At the HSE06 hybrid DFT level, Ni dopant on the interfacial Pt site of the PtSi(001)/Si(001) contact (0.84 x 10^14 cm^-2) (remark: another sort of site lies lower; an idealized interface; the same calculation in r2SCAN failed its lab check) shows a ΦBn of 0.99 eV and a p-type SBH of 0.16 eV.
At the r2SCAN with HSE06 band edges level, AlN(10-10) with a Ti2AlC overlayer (remark: this method failed its lab check) shows an n-type SBH of 2.40 eV and a p-type SBH of 3.21 eV.
At the r2SCAN with HSE06 band edges level, Si(111) with a ZrN overlayer (remark: this method failed its lab check) shows an n-type SBH of 0.83 eV and a p-type SBH of 0.29 eV.
At the r2SCAN+rVV10 with HSE06 band edges level, the Rh(111)/C(001) (diamond structure) interface shows an n-type SBH of 4.41 eV.
At the r2SCAN+rVV10 with HSE06 band edges level, P213 CoSi(100) on Pm-3m Mg3NF3(100) (remark: this method failed a lab check: a barrier's change between two metals on one substrate) shows an n-type SBH of 2.34 eV and a p-type SBH of 3.14 eV.
According to r2SCAN+rVV10 with HSE06 band edges, the ZrTe(11-20) [P-6m2]/Y3TaO7(110) [C222_1] interface (remark: this method failed a lab check: a barrier's change between two metals on one substrate) has an n-type SBH of 0.40 eV and a p-type SBH of 4.67 eV.
According to r2SCAN+rVV10 with HSE06 band edges, monolayer ZrNCl on PdTe2 (remark: this method failed a lab check: a barrier's change between two contacts, against spectra) has an n-type SBH of 0.286 eV and a p-type SBH of 2.595 eV.
According to r2SCAN+rVV10 with HSE06 band edges, the Au(111)/LiF(001) (rock salt structure) interface has an n-type SBH of 7.14 eV.
According to r2SCAN+rVV10 with HSE06 band edges, the TaS2(0001) [P6_3/mmc]/Cu2O(111) [Pn-3m] interface (remark: this method failed a lab check: a barrier's change between two metals on one substrate) has an n-type SBH of 1.09 eV and a p-type SBH of 0.86 eV.
According to r2SCAN with HSE06 band edges, ZnO(10-10) with a V4As3 overlayer (remark: this method failed its lab check) has an n-type SBH of 0.08 eV and a p-type SBH of 2.42 eV.
At the r2SCAN with HSE06 band edges level, N-terminated diamond(110) with a Hf2Cu overlayer (remark: this method failed its lab check) shows an n-type SBH of 2.47 eV and a p-type SBH of 2.83 eV.
According to r2SCAN with HSE06 band edges, InAlP2(110) with a NbCr2 overlayer (remark: this method failed its lab check) has an n-type SBH of 0.87 eV and a p-type SBH of 1.36 eV.
At the r2SCAN+rVV10 with HSE06 band edges level, the Ti2AlC(0001) [P6_3/mmc]/RbN3(001) [I4/mcm] interface (remark: this method failed a lab check: a barrier's change between two metals on one substrate) shows an n-type SBH of 2.73 eV and a p-type SBH of 2.83 eV.
At the r2SCAN+rVV10 with HSE06 band edges level, I4/mmm TaNi2(110) on R-3m RbYS2(10-14) (remark: this method failed a lab check: a barrier's change between two metals on one substrate) shows an n-type SBH of 0.68 eV and a p-type SBH of 2.54 eV.
At the r2SCAN+rVV10 with HSE06 band edges level, the Pd(001)/CaTiO3(001) (orthorhombic perovskite structure) interface shows an n-type SBH of 0.76 eV.
At the r2SCAN+rVV10 with HSE06 band edges level, the HfMo2(100) [Fd-3m]/MnS(100) [Fm-3m] interface (remark: this method failed a lab check: a barrier's change between two metals on one substrate) shows an n-type SBH of 1.49 eV and a p-type SBH of 1.33 eV.
At the r2SCAN with HSE06 band edges level, InP(110) with a Eu overlayer (remark: this method failed a lab check: a barrier's change between two contacts on one III–V crystal; this method failed a lab check: a barrier's change between two nitrides or other such compounds on Si or Ge) shows an n-type SBH of 0.31 eV and a p-type SBH of 1.03 eV.
At the r2SCAN with hybrid band edges level, amorphous Si0.8Be0.2O1.8 in contact with Si (remark: a learned potential made the glass; this method failed its lab check) shows a conduction band offset (CBO, the insulator relative to the semiconductor) of 3.11 eV and a valence band offset (VBO, hole barrier) of 5.065 eV.
At the r2SCAN with HSE06 band edges level, HfSi on CdSe(0001) (remark: this method failed a lab check: a barrier's change between two contacts on one III–V crystal; this method failed a lab check: a barrier's change between two nitrides or other such compounds on Si or Ge) shows an n-type SBH of -0.58 eV and a p-type SBH of 1.99 eV.
At the r2SCAN+rVV10 with HSE06 band edges level, the VIr3(110) [Pm-3m]/Ca3GeO(001) [Imma] interface (remark: this method failed a lab check: a barrier's change between two metals on one substrate) shows an n-type SBH of 0.69 eV and a p-type SBH of -0.08 eV.
According to r2SCAN with HSE06 band edges, GaP(110) with an Yb3Si5 overlayer (remark: this method failed a lab check: a barrier's change between two contacts on one III–V crystal; this method failed a lab check: a barrier's change between two nitrides or other such compounds on Si or Ge) has an n-type SBH of 1.27 eV and a p-type SBH of 0.97 eV.
At the r2SCAN with HSE06 band edges level, ScGa2 on GaN(10-10) (remark: this method failed its lab check) shows an n-type SBH of 0.81 eV and a p-type SBH of 2.34 eV.
According to r2SCAN with HSE06 band edges, AlGaN2(000-1) with a Ta5Si3 overlayer (remark: this method failed its lab check) has an n-type SBH of 1.57 eV and a p-type SBH of 2.61 eV.
At the r2SCAN meta-GGA level, Pt2Si(001)/Si(001) interface with C substituted for Si (1.69 x 10^14 cm^-2) (remark: another sort of site lies lower; a lone dopant may differ; an idealized interface; this method failed its lab check) shows a ΦBn of 0.27 eV and a p-type SBH of 0.51 eV.
According to r2SCAN+rVV10 with HSE06 band edges, NiAl(110) on MgF2(100) (rutile structure) has an n-type SBH of 2.71 eV.
At the r2SCAN with HSE06 band edges level, Ti2AlC on InP(001) (remark: this method failed a lab check: a barrier's change between two contacts on one III–V crystal; this method failed a lab check: a barrier's change between two nitrides or other such compounds on Si or Ge) shows an n-type SBH of 0.19 eV and a p-type SBH of 1.15 eV.
According to r2SCAN+rVV10 with HSE06 band edges, the Ru(11-20)/1L-ZrSe3 junction (remark: the sheet didn't stay whole; this method failed a lab check: a barrier's change between two contacts, against spectra) has an n-type SBH of 0.209 eV and a p-type SBH of 1.015 eV.
According to r2SCAN with HSE06 band edges, CoSi on Si(001), with segregated Ir (remark: this method failed its lab check) has an n-type SBH of 0.66 eV and a p-type SBH of 0.45 eV.
According to r2SCAN with HSE06 band edges, Si(100) with a CaAu5 overlayer (remark: this method failed its lab check) has an n-type SBH of 0.37 eV and a p-type SBH of 0.75 eV.
At the r2SCAN with HSE06 band edges level, GaN(0001) with a Zr5Si3 overlayer (remark: this method failed its lab check) shows an n-type SBH of 0.21 eV and a p-type SBH of 2.95 eV.
At the r2SCAN+rVV10 with HSE06 band edges level, P-6m2 WC(11-20) on P-3m1 ZrS2(0001) (remark: this method failed a lab check: a barrier's change between two metals on one substrate) shows an n-type SBH of 0.20 eV and a p-type SBH of 1.47 eV.
According to r2SCAN+rVV10 with HSE06 band edges, the BaAg5(11-21) [P6/mmm]/La2Hf2O7(110) [Fd-3m] interface (remark: this method failed a lab check: a barrier's change between two metals on one substrate) has an n-type SBH of 1.86 eV and a p-type SBH of 4.04 eV.